- MgKSbBr₆ (P312): r2SCAN volume 35 Å³ per atom